Computed values

## La2HfFe9 in R-3m
r2SCAN + spin-orbit coupling results
orbital moments (spins along c, Hf): -0.053 μB
orbital moments (spins along a, La): -0.016 μB
orbital moments (spins along a, Hf): -0.061 μB

## P3221 SiO2(10-10) on R3m InGaZnO4(11-20)
r2SCAN+rVV10 with HSE06 band edges results
valence offset (film less substrate): -0.54 eV
conduction offset (film less substrate): 4.33 eV

## tetragonal MoSi2(001)/orthorhombic PtGe2(101) junction
r2SCAN+rVV10 results
remark: the work of separation missed its lab check
contact potential: 0.07 eV

## IrPtZn2 in P4/mmm, iridium-193 Mössbauer spectra
r2SCAN meta-GGA results
quadrupole splitting (Ir): 0.73 mm/s
field gradient Vzz (Ir): 4.74 ×10²¹ V/m²
field gradient's asymmetry (Ir): 0.00

## sillenite-type Bi12GeO20(110) with a cubic FeCo(110) overlayer
r2SCAN+rVV10 with HSE06 band edges results
remark: this method failed a lab check: a barrier's change between two metals on one substrate
electron barrier: 0.86 eV

## ScAu2Sn in Cmcm
r2SCAN meta-GGA results
field gradient Vzz (Au): 12.5 ×10²¹ V/m²
field gradient's asymmetry (Au): 0.48

## LaMg2PtAu in I4mm
r2SCAN meta-GGA results
field gradient Vzz (Pt): -22.6 ×10²¹ V/m²
field gradient's asymmetry (Pt): 0.00
field gradient Vzz (Au): -24.2 ×10²¹ V/m²
field gradient's asymmetry (Au): 0.00

## AgAlSnTe4 in I-4
r2SCAN+rVV10 results
rms displacement along one axis at 0 K (Ag): 0.052 Å
rms displacement along one axis at 0 K (Al): 0.057 Å
rms displacement along one axis at 0 K (Sn): 0.041 Å
rms displacement along one axis at 0 K (Te): 0.043 Å

## MoFeP2 in P6_3/mmc
r2SCAN + spin-orbit coupling results
orbital moments (spins along c, Fe): 0.035 μB
orbital moments (spins along a, Fe): 0.034 μB

## SrTiOsO6 in C2
r2SCAN meta-GGA results
mean electron effective mass: 8.40 electron masses

## LuScO3 in P6_3/mmc, hole carriers
HSE06 + spin-orbit coupling results
Seebeck coefficient at 300 K (doping 1e+18 per cm³): 615 μV/K
Seebeck coefficient at 300 K (doping 1e+19 per cm³): 418 μV/K
Seebeck coefficient at 300 K (doping 1e+20 per cm³): 231 μV/K
Seebeck coefficient at 300 K (doping 1e+21 per cm³): 87 μV/K

## Sc2CrGa3 in P6_3/mmc
r2SCAN + spin-orbit coupling results
orbital moments (spins along c, Cr): -0.018 μB
orbital moments (spins along a, Cr): -0.015 μB

## Ca4NiO6 in R-3c, Cl on O's site, in equilibrium with the phases into which the crystal would decompose
r2SCAN with HSE06 band edges results
remark: further charges may be stable
formation energy with Fermi level at valence band top (charge +1): 0.63 eV
formation energy with Fermi level at valence band top (charge -1): 6.36 eV

## K3Hg(NO2)4(NO3) in Pnma
r2SCAN meta-GGA results
field gradient Vzz (Hg): 9.80 ×10²¹ V/m²
field gradient's asymmetry (Hg): 0.45
quadrupole coupling size (Hg): 91.7 MHz
highest NQR line (Hg): 47.4 MHz

## stannite Cu2ZnSnSe4
HSE06 + spin-orbit coupling results
undoped Seebeck coefficient (300 K): -706 μV/K
undoped Seebeck coefficient (600 K): -340 μV/K
undoped Seebeck coefficient (900 K): -216 μV/K

## LiRhF6 in R-3
r2SCAN + spin-orbit coupling results
magnetic anisotropy constant: 1.50 MJ/m³
magnetic anisotropy energy: 0.90 meV per magnetic atom

## WO2Cl2 in Pmc2_1
r2SCAN+rVV10 and r2SCAN results
electron polaron mass: 1.4 m_e

## SrNpIrO6 in P-31c
r2SCAN+U results
quadrupole coupling size (Ir): 528 MHz
highest NQR line (Ir): 265 MHz

## Pb2HgO2IBr in Cm
r2SCAN+rVV10 results
field gradient Vzz (Hg): -55.1 ×10²¹ V/m²
field gradient's asymmetry (Hg): 0.20
quadrupole coupling size (Hg): 516 MHz
highest NQR line (Hg): 260 MHz

## tetragonal BiOF(001) with a cubic NiAl(110) overlayer
r2SCAN+rVV10 with HSE06 band edges results
remark: this method failed a lab check: a barrier's change between two metals on one substrate
electron barrier: 0.16 eV

## MoN/AlGaN2(000-1) interface
r2SCAN meta-GGA results
interface energy: 0.04 J/m²

## Mg6NiCrO8 in P4/mmm
r2SCAN meta-GGA results
Curie Weiss temperature: 412 K

## MgS in R3m, conduction-band electrons
r2SCAN + spin-orbit coupling results
highest power factor over relaxation time (300 K): 5.6 ×10¹⁰ W/(m K² s)
highest power factor over relaxation time (600 K): 16 ×10¹⁰ W/(m K² s)
highest power factor over relaxation time (900 K): 31 ×10¹⁰ W/(m K² s)

## Ag2MnCr2Se6 in C2/m
r2SCAN + spin-orbit coupling results
orbital moments (spins along [0.13 0 1], Mn): 0.031 μB
orbital moments (spins along [0.13 0 1], Cr): 0.002 μB
orbital moments (spins along [1 0 −0.30], Mn): 0.024 μB
orbital moments (spins along [1 0 −0.30], Cr): -0.006 μB

## TeSe in P1, O_Se center, 1a (0.5, 0.22, 0.17)
HSE06 hybrid DFT results
transition level above valence band (0/-2): 0.75 eV
transition level below conduction band (0/-2): 0.27 eV

## RbIrO3 in Cmcm
r2SCAN meta-GGA results
states at Fermi level with spin-orbit coupling: 0.23 per eV per atom

## chalcopyrite-ordered Ga2SbAs, O_Sb center
HSE06 hybrid DFT results
transition level above valence band (+1/-1): 0.32 eV
transition level below conduction band (+1/-1): 0.75 eV

## Ir2CoSi in Cmcm
r2SCAN meta-GGA results
field gradient Vzz (Ir): -3.74 ×10²¹ V/m²
field gradient's asymmetry (Ir): 0.18
quadrupole coupling size (Ir): 73.9 MHz
highest NQR line (Ir): 37.1 MHz
field gradient's asymmetry (Co): 0.02

## kieserite (MgSO4·H2O), Cu_Mg center, in the growth limit that most favours this defect
r2SCAN with HSE06 band edges results
formation energy with Fermi level at valence band top (charge +1): -1.10 eV
formation energy with Fermi level at valence band top (charge 0): 0.08 eV

## NiPd6Cu5 in Cmmm
r2SCAN meta-GGA results
mean Bader basin volume (Ni): 10.7 Å³
mean Bader basin volume (Pd): 15.6 Å³
mean Bader basin volume (Cu): 10.9 Å³

## BaCuAuP in P4/nmm, 197Au Mössbauer spectrum
r2SCAN meta-GGA results
quadrupole splitting (Au): 4.49 mm/s
field gradient Vzz (Au): 42.3 ×10²¹ V/m²
field gradient's asymmetry (Au): 0.00

## TaS4At in P-1
r2SCAN+rVV10 results
field gradient's asymmetry (Ta): 0.12
field gradient's asymmetry (At): 0.23